Computed values

Calculations on Al2CuLiTe4 (I-4) with PBEsol yield a calculated E_g (direct) of 1.563 eV.

Calculations on Ga2Hg2O5 (R3m) with MACE-MPA-0+D3(BJ) (machine-learned potential) (remark: without LO-TO splitting) yield a highest optical phonon frequency at Γ of 560 cm⁻¹.

Calculations on Ba2SbZnN (P4/mmm) with r2SCAN yield a DOS within ~0.2 eV of E_F of 0.515 states/eV per atom.

With HSE06, we obtain for CuLi2RbSe2 (I4mm) a calculated VBM–CBM gap of 3.30 eV.

Calculations on CsI4In2Tl (P2/m) (uniaxial ε_[010] = +1%, ε_⊥ = 0) with HSE06 yield a calculated VBM–CBM gap of 2.69 eV.

With r2SCAN, we obtain for AgF6KRbRh (F-43m) a volumetric mass density of 4.631 g cm⁻³, a mean nearest-neighbour distance of 2.238 Å, a cell parameter a of 8.638 Å, a mean interatomic distance between rubidium and its 12 nearest neighbouring atoms of 3.059 Å and a mean interatomic distance between potassium and its 12 nearest neighbouring atoms of 3.059 Å.

With r2SCAN, we obtain for Ba3P2O2Se6 (P-3m1) (+0.75% biaxial strain in the (0001) plane) a calculated E_g (direct) of 1.446 eV.

Calculations on Cs2K2H3Br (Pmmm) with vdW-DF3-opt2 yield a mean atomic volume of 32.2 Å³ per atom.

Calculations on AsAuSr (P6_3/mmc) with optB88-vdW yield a lowest zone-center optical phonon frequency (negative if imaginary) of 49.51 cm⁻¹.

Calculations on PbSSe4Zn4 (R3m) with GW (G0W0@PBE) yield a calculated VBM–CBM gap of 0.97 eV.

Calculations on Br3CdCl3RbSb (P1) (under uniaxial strain of +0.8% in the [100] direction) with r2SCAN yield a lowest zone-center optical phonon frequency (negative if imaginary) of 24.61 cm⁻¹, an average electronic part of the relative permittivity of 3.237 and a static refractive index n(0) averaged over directions of 1.799.

With r2SCAN, we obtain for Y2O3 (C2/m) a highest Γ-point phonon frequency of the simulation cell of 603.0 cm⁻¹.

Calculations on WCu4Al3 (I4/mmm) with SevenNet-l3i5 (machine-learned potential) yield a bulk modulus B of 154 GPa.

Calculations on CdMg5O6 (Amm2) with BLYP+D3(BJ) yield a mean atomic volume of 12.0 Å³ per atom.

With MACE-MPA-0 (machine-learned potential), we obtain for AgBiIn2Sn (P3m1) a second-order elastic constant C44 of 15.04 GPa, a ν (Hill average) of 0.407, a longitudinal sound speed in the polycrystalline material of 2.561 km/s, a transverse acoustic velocity v_T in polycrystalline form of 1.014 km/s and a θ_D^el of 111.7 K.

With HSE06, we obtain for InMgYZn2 (I-4m2) a lowest zone-center optical phonon frequency (negative if imaginary) of 92.73 cm⁻¹.

Calculations on GeS2 (P3_121) (biaxially strained by +1.5% in the (0001) plane) with CHGNet 0.3.0 (machine-learned potential) (remark: without LO-TO splitting) yield a highest optical phonon frequency at Γ of 325 cm⁻¹.

With HSE06, we obtain for CaH2MgN2 (Pnnm) a calculated VBM–CBM gap of 3.80 eV.

With MEAM (force field), we obtain for Pd2V (Immm) (uniaxial ε_[001] = -2.4%, ε_⊥ = 0) a lowest zone-center optical phonon frequency (negative if imaginary) of 143.2 cm⁻¹.

Calculations on BaGa (R-3m) (uniaxial ε_[11-20] = +3%, ε_⊥ = 0) with PBEsol (remark: without LO-TO splitting) yield a highest optical phonon frequency at Γ of 210 cm⁻¹.

With HSE06+D3(BJ), we obtain for HfPt4Se9Te (P3m1) (biaxially strained by +2.4% in the (0001) plane) a DOS within ~0.4 eV of E_F of 0.170 states/eV per atom, a strain energy per atom of 14.05 meV atom⁻¹ and an average in-plane stress (σ_xx + σ_yy)/2 (tensile > 0) of 4.620 GPa.

With BEEF-vdW, we obtain for BrGaS (Pmn2_1) a VRH shear modulus G of 10.70 GPa, a Hill Young's modulus E_H of 25.79 GPa and a ν (Hill average) of 0.205.

Calculations on Ac4N2OSe2 (Cm) with PBEsol yield a mean interatomic distance between oxygen and its 5 nearest neighbouring atoms of 2.926 Å and a mean interatomic distance between selenium and its 5 nearest neighbouring atoms of 3.256 Å.

With r2SCAN, we obtain for Ba2GaNbO6 (Fm-3m) (biaxially strained by +1.5% in the (111) plane) a strain energy per atom of 6.561 meV atom⁻¹ and an average in-plane stress (σ_xx + σ_yy)/2 (tensile > 0) of 5.217 GPa.